Al5W in P6322, #182, 0.2 at.% excess Al
functional: RPBE + dilute-defect thermodynamics
remark: the same calculation in r2SCAN missed its lab check on diffusion in compounds; a lower path may exist
total effective activation energy Q for diffusion perpendicular to the c axis by the W antisite/vacancy defect pair at 300 °C, sum of formation and migration terms: 5.99 eV
Q_eff for basal-plane diffusion via divacancies at 300 °C, E_f + Em: 5.46 eV